Within r2SCAN+D3(BJ), tetragonal GaAl2SbAs2 in I-4m2, tetragonal is found to have a hole mass (harmonic mean over directions) of 0.199 m_e.

tetragonal CaBaTi2O6 in P4/mmm, tetragonal was studied in PBEsol+U (remark: doubtful), where its hole mass (harmonic mean over directions) equals 1.134 m_e.

rhombohedral CdSnS2 in R3m, rhombohedral was studied in LDA (VWN), where its hole mass (harmonic mean over directions) equals 0.403 m_e.

triclinic Al5InWO12 in P1, triclinic (-0.5% biaxial strain parallel to (001)) was studied in DFT (PBE) (remark: doubtful), where its hole mass (harmonic mean over directions) equals 3.617 m_e.

Within DFT (r2SCAN), orthorhombic Zn3SeTe2 in Imm2, orthorhombic is found to have a hole mass (harmonic mean over directions) of 0.250 m_e.

trigonal lithium hexafluorozirconate (+1% biaxial strain parallel to (0001)) was studied in RPBE (remark: doubtful), where its hole mass (harmonic mean over directions) equals 2.239 m_e.

rhombohedral H2TaNbO6 in R-3, rhombohedral was studied in DFT-LDA, where its hole mass (harmonic mean over directions) equals 0.739 m_e.

rhombohedral Ga6AlP3As4 in R3m, rhombohedral (+3% [11-20] uniaxial strain, lateral dimensions fixed) was studied in DFT (PBEsol), where its hole mass (harmonic mean over directions) equals 0.140 m_e, its energy relative to the unstrained cell equals 8.041 meV/atom and its uniaxial stress, positive in tension equals 4.018 GPa.